{"formula": "Ba₂Mn₄O₁₁Tb₂", "sg": "Ibam", "xc": "r2SCAN+U", "electron density of states mass [m_e]": 3.9, "effective density of conduction states at 300 K [per cm³]": 2e+20, "distance to the next conduction band of its spin [eV]": 0.03, "hole mass [m_e]": 0.99, "hole density of states mass [m_e]": 4.6, "effective density of valence states at 300 K [per cm³]": 2.5e+20}
{"formula": "MnSc3O7", "sg": "P21", "xc": "r2SCAN+U", "electron density of states mass [m_e]": 20, "effective density of conduction states at 300 K [per cm³]": 2.2e+21, "distance to the next conduction band of its spin [eV]": 0.00, "hole mass [m_e]": 3.5, "hole density of states mass [m_e]": 5.1, "effective density of valence states at 300 K [per cm³]": 2.9e+20}
{"formula": "NbO₄RbSr", "sg": "P2₁/m", "xc": "DFT-r2SCAN", "electron density of states mass [m_e]": 0.63, "effective density of conduction states at 300 K [per cm³]": 1.2e+19, "distance to the next conduction band [eV]": 0.81, "hole mass [m_e]": 4.7, "hole density of states mass [m_e]": 9.0, "effective density of valence states at 300 K [per cm³]": 6.8e+20}
{"formula": "YScO2Se", "sg": "P21/m", "xc": "DFT-r2SCAN", "electron density of states mass [m_e]": 1.3, "effective density of conduction states at 300 K [per cm³]": 3.7e+19, "distance to the next conduction band [eV]": 0.00, "hole mass [m_e]": 0.78, "hole density of states mass [m_e]": 1.9, "effective density of valence states at 300 K [per cm³]": 6.4e+19}
{"formula": "C8H12N2O3", "sg": "P-1", "xc": "r2SCAN+rVV10", "electron density of states mass [m_e]": 8.3, "effective density of conduction states at 300 K [per cm³]": 6e+20, "distance to the next conduction band [eV]": 0.08, "hole mass [m_e]": 8.4, "hole density of states mass [m_e]": 9.4, "effective density of valence states at 300 K [per cm³]": 7.2e+20}
{"formula": "O₃PbZr", "sg": "R3̄", "xc": "r2SCAN+rVV10", "electron density of states mass [m_e]": 4.1, "effective density of conduction states at 300 K [per cm³]": 2.1e+20, "distance to the next conduction band [eV]": 0.35, "hole mass [m_e]": 0.99, "hole density of states mass [m_e]": 1.0, "effective density of valence states at 300 K [per cm³]": 2.6e+19}
{"formula": "Cs2LiAl3F12", "sg": "R-3m", "xc": "DFT-r2SCAN", "electron density of states mass [m_e]": 0.50, "effective density of conduction states at 300 K [per cm³]": 9e+18, "distance to the next conduction band [eV]": 1.42, "hole mass [m_e]": 13, "hole density of states mass [m_e]": 23, "effective density of valence states at 300 K [per cm³]": 2.8e+21}
{"formula": "Cl₆CsLiTi", "sg": "P312", "xc": "r2SCAN+rVV10", "electron density of states mass [m_e]": 15, "effective density of conduction states at 300 K [per cm³]": 1.4e+21, "distance to the next conduction band [eV]": 0.00, "hole mass [m_e]": 9.6, "hole density of states mass [m_e]": 13, "effective density of valence states at 300 K [per cm³]": 1.2e+21}
{"formula": "ZnAl2Cl8", "sg": "C2/m", "xc": "r2SCAN+rVV10", "electron density of states mass [m_e]": 0.88, "effective density of conduction states at 300 K [per cm³]": 2.1e+19, "distance to the next conduction band [eV]": 1.34, "hole mass [m_e]": 4.3, "hole density of states mass [m_e]": 7.1, "effective density of valence states at 300 K [per cm³]": 4.7e+20}
{"formula": "PaCmO₄", "sg": "R3̄m", "xc": "DFT-r2SCAN", "electron density of states mass [m_e]": 7.7, "effective density of conduction states at 300 K [per cm³]": 5.4e+20, "distance to the next conduction band of its spin [eV]": 0.00, "hole mass [m_e]": 11, "hole density of states mass [m_e]": 12, "effective density of valence states at 300 K [per cm³]": 1e+21}
{"formula": "NOP", "sg": "Cc", "xc": "DFT-r2SCAN", "electron density of states mass [m_e]": 1.1, "effective density of conduction states at 300 K [per cm³]": 3e+19, "distance to the next conduction band [eV]": 0.34, "hole mass [m_e]": 1.4, "hole density of states mass [m_e]": 1.9, "effective density of valence states at 300 K [per cm³]": 6.6e+19}
{"formula": "C₁₆H₄N₄Cl₄", "sg": "P1̄", "xc": "r2SCAN+rVV10", "electron density of states mass [m_e]": 5.0, "effective density of conduction states at 300 K [per cm³]": 2.8e+20, "distance to the next conduction band [eV]": 1.03, "hole mass [m_e]": 1.5, "hole density of states mass [m_e]": 5.0, "effective density of valence states at 300 K [per cm³]": 2.8e+20}
{"formula": "monoclinic O₆SbScSr₂", "xc": "DFT-r2SCAN", "electron density of states mass [m_e]": 0.73, "effective density of conduction states at 300 K [per cm³]": 1.6e+19, "distance to the next conduction band [eV]": 0.00, "hole mass [m_e]": 2.5, "hole density of states mass [m_e]": 8.6, "effective density of valence states at 300 K [per cm³]": 6.4e+20}
{"formula": "RbCuAl(PO4)2", "sg": "P21/c", "xc": "DFT-r2SCAN", "electron density of states mass [m_e]": 21, "effective density of conduction states at 300 K [per cm³]": 2.4e+21, "distance to the next conduction band of its spin [eV]": 0.00, "hole mass [m_e]": 25, "hole density of states mass [m_e]": 21, "effective density of valence states at 300 K [per cm³]": 2.5e+21}
{"formula": "CsF₅", "sg": "P6₃/mmc", "xc": "DFT-r2SCAN", "electron density of states mass [m_e]": 14, "effective density of conduction states at 300 K [per cm³]": 1.3e+21, "distance to the next conduction band [eV]": 0.33, "hole mass [m_e]": 9.3, "hole density of states mass [m_e]": 17, "effective density of valence states at 300 K [per cm³]": 1.8e+21}
{"formula": "Er₂O₄SeSi", "sg": "Pbcm", "xc": "DFT-r2SCAN", "electron density of states mass [m_e]": 3.5, "effective density of conduction states at 300 K [per cm³]": 1.6e+20, "distance to the next conduction band [eV]": 0.00, "hole mass [m_e]": 0.92, "hole density of states mass [m_e]": 3.9, "effective density of valence states at 300 K [per cm³]": 1.9e+20}